Zn₃Nb₄ (P6/mmm, No. 191), lattice parameters set to Nb₄Al₃ values by GGA-PBEsol → elastic constant C44 80.75 GPa, Poisson's ratio (Hill average) 0.233, longitudinal speed of sound in a polycrystal 5.649 km/s, transverse speed of sound in a polycrystal 3.331 km/s, elastic Debye temperature 432.2 K
PdS₂Br₆ (P-1, No. 2), pressure: 8 GPa by optB88-vdW → calculated band gap 0.3 eV
SiP2O6F2 (P-3), +0.75% biaxial strain in the (0001) plane by HSE06+D3 → electron effective mass 0.54 m_e
Mn₂S₃ (R-3c, No. 167) by GGA-PBEsol → density of states within about 0.2 eV of the Fermi level 0.557 states/eV per atom, largest spin moment on one atom 2.061 μB
SnCoIrSc (F-43m, No. 216) by r2SCAN meta-GGA → formation energy -0.6 eV/atom
PbHgCuAgS₄ (I-4, No. 82) by BEEF-vdW → density of states within about 0.2 eV of the Fermi level 0.197 states/eV per atom
TiCuPtAl (F-43m) by r2SCAN+rVV10 → density of states within about 0.2 eV of the Fermi level 0.366 states/eV per atom, mean Fermi velocity 2.719 10⁵ m/s
NiFeCaSi₂ (I-4m2, No. 119) by r2SCAN meta-GGA → volume 15 Å³/atom
RuNbSi (Pnma, No. 62) by r2SCAN meta-GGA → formation energy -0.7 eV/atom
AgLi₈ (I4/mmm, No. 139) by r2SCAN meta-GGA → lattice constant a 8.790 Å, lattice constant c 4.249 Å, density 1.653 g/cm³, mean distance to the nearest neighbour 2.813 Å
Mo₃TiS₆Te₂ (P3m1, No. 156), -0.8% (0001) biaxial strain by r2SCAN+D3(BJ) → lattice constant a 3.270 Å, lattice constant c 25.27 Å, density 5.556 g/cm³, mean distance to the nearest neighbour 2.460 Å, shortest distance from Te to its first shell of neighbours 2.699 Å, longest distance from Te to its first shell of neighbours 2.704 Å
Ge₄Sn₂SeTe₅ (P3m1, No. 156) by HSE06 hybrid DFT → electron effective mass 0.25 m_e